According to HSE06, the Al-Ta pair (Al$_\text{Hf}$–Ta$_\text{Hf}$) in ordered Hf$_{0.5}$Zr$_{0.5}$O$_2$ (space group Pc) (polar orthorhombic phase, Hf and Zr in alternate (001) planes, charge -1, spin 1/2, about C1 symmetry, nucleus: Zr with 7 O at 2.08 to 2.29 Å, 3.39 Å from the atom with the most spin) (remark: hardly checked against measurements for such a metal; the isotropic part lacks core polarization) has an axial ⁹¹Zr hyperfine coupling b (A∥ = a + 2b) of 0.62 MHz.
At the HSE06 level, the Mg-N pair (Mg$_\text{Zr}$–N$_\text{O}$) in m-ZrO$_2$ (charge 0, spin 1/2, on the O site with 3 Zr at a mean 2.09 Å, about C1 symmetry, nucleus: Zr with 7 O at 2.06 to 2.28 Å, 3.02 Å from the atom with the most spin) (remark: the isotropic part lacks core polarization) shows an axial ⁹¹Zr hyperfine coupling b (A∥ = a + 2b) of -2.67 MHz.
According to r²SCAN on HSE06 geometries, Zr on Al's site next to interstitial H in wurtzite AlN (space group P63mc) (charge +1, spin 1/2, about Cs symmetry, nucleus: Zr with 5 N at 2.04 to 2.90 Å and 1 H at 2.09 Å, part of the defect, 2.09 Å from the atom with the most spin) (remark: this charge is never the stable one; the isotropic part lacks core polarization; in a test radical the isotropic part was over 25% off the all-electron value) has an axial ⁹¹Zr hyperfine coupling b (A∥ = a + 2b) of -13.7 MHz.
According to DD-PBE0 on HSE06 geometries, the P-vacancy pair (P$_\text{Si}$–v$_\text{Si}$) in zircon-type ZrSiO$_4$ (charge 0, spin 1/2, about Cs symmetry, nucleus: Zr with 8 O at 2.11 to 2.26 Å, 2.15 Å from the atom with the most spin) (remark: the isotropic part lacks core polarization) has an axial ⁹¹Zr hyperfine coupling b (A∥ = a + 2b) of -0.41 MHz.